Simulation summary

Q: What does SCAN give for HfSnGe2O8 (Cmmm)?
A: The heat of formation is -2.3 eV atom⁻¹.

Task: estimate the PBEsol result for CdLaScO4 (I4mm).
Answer: heat of formation -2.3 eV atom⁻¹

Q: What does LDA give for scandium aluminum antimonide (ScAlSb<sub>2</sub>) (#156)?
A: The heat of formation is -0.3 eV atom⁻¹.

Q: What does MACE-MPA-0 (machine-learned potential) give for the W-Ir compound WIr (#221)?
A: The heat of formation is 0.4 eV atom⁻¹.